Computed values

1. the aqueous half-reaction [Cu(C3H4N2)3(H2O)2]²⁺ + e⁻ ⇌ [Cu(C3H4N2)3]⁺ + 2 H2O, ligand, in any protonation state: imidazole: r2SCAN-D4/SMD//B3LYP-D4 with 12 explicit outer waters (remark: the method's mean absolute error on like measurements is 0.30 V) standard reduction potential vs SHE 0.03 V